Computed values

calcite-type ytterbium borate | r²SCAN | lattice constant a 4.902 Å | lattice constant c 16.09 Å
Ta4SrO11 (P6_322), P incorporated on the O sublattice (PO) (site 2 of 3), 1 of 22 replaced | HSE | calculated widest gap near the Fermi level 1.930 eV | calculated gap between filled and empty levels 1.930 eV | net spin moment of the cell 1 μB | largest spin moment on one atom 0.513 μB
PdFeOTe (P4/nmm), (100) surface, 7.7 Å film | PBEsol+DMFT | calculated band gap 0.0 eV
NiRu2 (Cmcm), (001) slab, d_slab = 10.5 Å | GGA-PBEsol | surface energy 2.7 J/m2
AlMnSi (I4mm) | GGA-PBEsol | shear modulus (Hill average) 144.5 GPa | Young's modulus (Hill average) 342.6 GPa | elastic constant C11 333.5 GPa | elastic constant C12 108.2 GPa | elastic constant C13 116.1 GPa | elastic constant C33 289.1 GPa
Au5Sc, thin (010)-oriented layer, thickness of about 8 Å, with substitution of the outermost Au by Ni | r²SCAN | density of states within about 0.2 eV of the Fermi level 0.681 states/eV per atom | spin polarisation near the Fermi level -23.08 % | largest spin moment on one atom 0.758 μB
Si2CGe (Fmm2), (100) surface, 7.0 Å film | GGA-PBEsol | calculated smallest direct gap 0.662 eV
Fe4Nb5Si4 (I4/m) | mBEEF | density of states within about 0.4 eV of the Fermi level 0.635 states/eV per atom